Computed values

We ran r2SCAN+rVV10 on C16H17ClO6 [C2, monoclinic] and found that its number of electrons in occupied 2p states per C atom is 2.7, its barycentre of the filled part of the C 2p band referenced to the valence band edge Ev is -4.38 eV, its number of electrons in occupied 1s states per H atom is 0.6, its barycentre of the filled part of the H 1s band referenced to the valence band edge Ev is -4.94 eV, its number of electrons in occupied 2p states per O atom is 4.5 and its barycentre of the filled part of the O 2p band referenced to the valence band edge Ev is -3.37 eV. We ran r2SCAN+U on Na3Ni2O6Pt [C2/m, monoclinic] and found that its number of electrons in occupied 3d states per Ni atom is 8.2, its centroid of the occupied Ni 3d PDOS (EF = 0) is -2.91 eV, its number of electrons in occupied 5d states per Pt atom is 7.5, its centroid of the occupied Pt 5d PDOS (EF = 0) is -4.12 eV, its number of electrons in occupied 2p states per O atom is 5.1 and its centroid of the occupied O 2p PDOS (EF = 0) is -3.23 eV. We ran r2SCAN on BaGa2Y [P4/mmm, tetragonal] and found that its number of electrons in occupied 4p states per Ga atom is 2.4 and its centroid of the occupied Ga 4p PDOS (EF = 0) is -1.64 eV. When CrGeV2 [P4_2/mmc, tetragonal] is calculated with r2SCAN, the number of electrons in occupied 4p states per Ge atom is 3.2 and the centroid of the occupied Ge 4p PDOS (EF = 0) is -3.82 eV.